Task: estimate the HSE06 + SOC result for free holes in orthorhombic Sr2ScAlS5 (space group Cmc2_1).
Answer: thermopower at 300 K for a doping level of 1e+18 cm⁻³ 554 μV/K, thermopower at 300 K for a doping level of 1e+19 cm⁻³ 358 μV/K, thermopower at 300 K for a doping level of 1e+20 cm⁻³ 182 μV/K and thermopower at 300 K for a doping level of 1e+21 cm⁻³ 71 μV/K

Q: What does PBEsol + SOC give for Sc3PtZn2 (space group P-3m1)?
A: The superconducting transition temperature for μ* = 0.10 is 1.9 K and the superconducting transition temperature for μ* = 0.16 is 0.74 K.

Task: estimate the r2SCAN+U + SOC result for electrons as charge carriers in rhombohedral Ca3CoScO6 (space group R-3c) (remark: The electrons are so heavy that they may hop rather than move in bands, which the calculation assumes).
Answer: maximum S²σ/τ at 300 K 20 ×10¹⁰ W/(m K² s), maximum S²σ/τ at 600 K 21 ×10¹⁰ W/(m K² s) and maximum S²σ/τ at 900 K 18 ×10¹⁰ W/(m K² s)

Q: What does r2SCAN+U+rVV10 give for triclinic MnPO3F·2H2O (space group P-1) (remark: without LO-TO splitting)?
A: The ω_max(Γ) is 3651 cm⁻¹.

Q: What does r2SCAN give for delafossite LuAgO2?
A: The rms vibrational amplitude of silver along a single axis at T = 0 K is 0.048 angstrom, the rms vibrational amplitude of lutetium along a single axis at T = 0 K is 0.032 angstrom and the rms vibrational amplitude of oxygen along a single axis at T = 0 K is 0.054 angstrom.

Task: estimate the r2SCAN result for scheelite-type rubidium metaperiodate (300 K).
Answer: wavenumber below which modes carry 50% of the heat in a polycrystal with 100 nm grains 37 cm⁻¹ and wavenumber below which modes carry 90% of the heat in a polycrystal with 100 nm grains 96 cm⁻¹

Q: What does r2SCAN+rVV10 give for K2AgBi (space group Cmcm) (at 300 K)?
A: The median mean free path of heat-carrying phonons is 18 nm, the median speed of heat-carrying phonons is 1.4 km/s and the median τph (heat carriers) is 11 ps.

Q: What does r2SCAN + SOC give for electrons as charge carriers in chalcopyrite lithium gallium ditelluride?
A: The thermopower at 900 K for a doping level of 1e+18 cm⁻³ is -740 μV/K, the thermopower at 900 K for a doping level of 1e+19 cm⁻³ is -542 μV/K, the thermopower at 900 K for a doping level of 1e+20 cm⁻³ is -346 μV/K and the thermopower at 900 K for a doping level of 1e+21 cm⁻³ is -163 μV/K.

Task: estimate the r2SCAN result for cubic Ca6HfO8 (space group Fm-3m).
Answer: max. phonon frequency 621 cm⁻¹, centroid of the phonon DOS 309 cm⁻¹, Debye temp. (from avg. phonon frequency) 593 K, largest phonon band gap 29 cm⁻¹, zero-point vibrational energy 57.5 meV per atom and specific heat capacity at constant volume cV (T = 298 K) 0.561 J g⁻¹ K⁻¹

Q: What does r2SCAN give for cubic SnGe7 (space group P-43m) (600 K)?
A: The percentage ratio of third-order to harmonic forces under classical thermal sampling is 22, the percentage contribution of four-phonon processes to the scattering of heat-carrying phonons is 16 and the Wigner coherence term as a percentage of total κL is 1.

Task: estimate the HSE06 + SOC result for electrons as charge carriers in tetragonal zinc indium telluride (ZnIn2Te4) (space group P-42m).
Answer: thermopower at 300 K for a doping level of 1e+18 cm⁻³ -383 μV/K, thermopower at 300 K for a doping level of 1e+19 cm⁻³ -207 μV/K and thermopower at 300 K for a doping level of 1e+20 cm⁻³ -75 μV/K

Q: What does r2SCAN give for tetragonal LaRhIn5 (space group P4/mmm)?
A: The La c-axis RMS displacement at 298 K is 0.077 angstrom, the rms thermal displacement of La atoms normal to the c axis at 298 K is 0.074 angstrom, the Rh c-axis RMS displacement at 298 K is 0.087 angstrom, the rms thermal displacement of Rh atoms normal to the c axis at 298 K is 0.079 angstrom, the In c-axis RMS displacement at 298 K is 0.097 angstrom and the rms thermal displacement of In atoms normal to the c axis at 298 K is 0.103 angstrom.

Task: estimate the r2SCAN result for SrCoSi (space group P4/nmm).
Answer: (1/ρ)(dρ/dT) at 300 K 0.38 % per K, resistivity ρ at T = 77 K 2.4 μΩ-cm, 8 nm wire resistivity at 300 K along the best of three axes 27 μΩ-cm, current-weighted carrier mean free path ℓ (300 K) 13 nm, τ_Drude (300 K) 26 fs and electronic contribution to the thermal conductivity at 300 K (Wiedemann–Franz law) 41 W m⁻¹ K⁻¹

Q: What does HSE06 + SOC give for free holes in cubic SrPtSi (space group P2_13)?
A: The thermopower at 900 K for a doping level of 1e+18 cm⁻³ is 20 μV/K, the thermopower at 900 K for a doping level of 1e+19 cm⁻³ is 20 μV/K, the thermopower at 900 K for a doping level of 1e+20 cm⁻³ is 20 μV/K and the thermopower at 900 K for a doping level of 1e+21 cm⁻³ is 21 μV/K.

Q: What does PBEsol + SOC give for tetragonal RhAuZn2 (space group P4/mmm)?
A: The a-axis plasma energy is 4.1 eV and the plasma frequency ωp along c is 5.3 eV.

Task: estimate the HSE06 + SOC result for free holes in monoclinic MgGa2TeO6 (space group C2/c).
Answer: thermopower at 300 K for a doping level of 1e+18 cm⁻³ 755 μV/K, thermopower at 300 K for a doping level of 1e+19 cm⁻³ 556 μV/K, thermopower at 300 K for a doping level of 1e+20 cm⁻³ 359 μV/K and thermopower at 300 K for a doping level of 1e+21 cm⁻³ 168 μV/K